Simulation summary

HfMnB$_{4}$ (hafnium manganese boride) (space group Cmmm)
functional: r²SCAN
calculated density: 8.76 g/cc
energy of cohesion: 6.39 eV per atom
N(E$_{F}$): 0.191 per eV per atom